First-principles data

When Co2CaSiSb (space group Fmm2) is calculated with HSE06, the near-Fermi-level density of states (DOS, window half-width ≈ 0.4 eV) is 0.243 states/eV per atom.
We ran HISS+SOC on CuAuCa2 (space group P4/mmm) and found that its computed E_gap is 0.00 eV.
We ran LDA on PtAl3Mo2W2 (space group Cmm2) (at the lattice parameters of W2Mo2Ir3Pt) and found that its near-Fermi-level density of states (DOS, window half-width ≈ 0.2 eV) is 0.593 states/eV per atom.
We ran PBEsol+DMFT on Co2N (space group Pnnm) (shear strain of +3.6% between the [001] and [100] directions) and found that its largest long-lived d-shell local moment in the paramagnetic state is 0.275 Bohr magnetons, its largest instantaneous d-shell magnetic moment is 1.543 Bohr magnetons and its quasi-particle mass in units of the bare band mass is 1.608.
When Mo2ZrO8 (space group C2/m) (shear strain of +2.25% between the [100] and [010] directions) is calculated with rVV10, the computed E_gap is 2.97 eV.
When Al2Te3 (space group Cc) (at 1.5 GPa) is calculated with PBEsol (remark: without LO-TO splitting), the ω_max(Γ) is 360 1/cm.
We ran MACE-MPA-0 (machine-learned potential) on Y3PdAl3Ge2 (space group P-62m) (remark: without LO-TO splitting) and found that its ω_max(Γ) is 282 1/cm.
We ran r2SCAN+D3(BJ) on TaSe2 (space group R-3m) (shear strain of +3.38% between the [1-100] and [11-20] directions) and found that its mean nearest-neighbour distance is 2.582 Å, its shortest Ta nearest-neighbour distance is 2.582 Å and its longest Ta bond length in the first coordination shell is 2.598 Å.